C12H12CuN2O2S in P-1 by r²SCAN+rVV10 → ⟨V_Bader⟩(N) 15.6 Å3, ⟨V_Bader⟩(H) 6.6 Å3, ⟨V_Bader⟩(Cu) 11.8 Å3, ⟨V_Bader⟩(C) 9.8 Å3, ⟨V_Bader⟩(O) 13.5 Å3, ⟨V_Bader⟩(S) 33.3 Å3
Sc2CrRh9 in P4/mmm by r2SCAN → fractional change in magnetic moment per fractional change in volume 1.29, bulk modulus B 214 GPa
NaPb2IO6 in Fm-3m by r²SCAN shifted to the HSE06 gap + spin-orbit coupling → zero-frequency electronic refractive index 2.21, electronic dielectric constant 4.89, index of refraction at 589 nm 2.29, Abbe's number 20, photon energy at which the direct absorption coefficient reaches 1 μm⁻¹ 3.99 eV, calculated absorption onset relative to the band gap 0.12 eV
Ni2Ru in C2/m, monoclinic by r2SCAN → average volume per atom 12 Å^3/atom
Y2PtAu in Fm-3m, cubic by r2SCAN → formation enthalpy -1.1 eV/atom
NiPdGaAl in F-43m, cubic by r2SCAN → closest Ni–Al contact distance 2.58 angstrom, closest Ni–Ga contact distance 2.58 angstrom, closest Pd–Ga contact distance 2.58 angstrom
Sr2Cu2Al in C2/c, monoclinic by r2SCAN → imaginary dielectric function ε2 (interband only) at 0.5 eV 76, imaginary dielectric function ε2 (interband only) at 0.75 eV 50, imaginary dielectric function ε2 (interband only) at 1 eV 30, imaginary dielectric function ε2 (interband only) at 1.25 eV 24, imaginary dielectric function ε2 (interband only) at 1.5 eV 19, imaginary dielectric function ε2 (interband only) at 2 eV 13
Zr3Co8Ga in R3m by r2SCAN → fractional change in magnetic moment per fractional change in volume 1.67, bulk modulus B 163 GPa
MoRhP in P-62m, hexagonal by r2SCAN → width of the hyperbolic frequency range 0.00 eV, mean imaginary dielectric constant ε₂ due to interband transitions at wavelengths of 800 to 2500 nm 38
SrAg4Al6 in P-6m2, hexagonal by r2SCAN → width of the hyperbolic frequency range 0.00 eV, mean imaginary dielectric constant ε₂ due to interband transitions at wavelengths of 800 to 2500 nm 56
Ba3P2 in Ia-3, cubic by r²SCAN+rVV10 → formation enthalpy -1.2 eV/atom; vs experimental value: Ba3P2 (phase not stated): formation enthalpy = -118 kcal/mol (298 K)
Pu5Os3 in I4/mcm, tetragonal by r2SCAN → imaginary dielectric function ε2 (interband only) at 0.5 eV 109, imaginary dielectric function ε2 (interband only) at 0.75 eV 73, imaginary dielectric function ε2 (interband only) at 1 eV 53, imaginary dielectric function ε2 (interband only) at 1.25 eV 43, imaginary dielectric function ε2 (interband only) at 1.5 eV 36, imaginary dielectric function ε2 (interband only) at 2 eV 28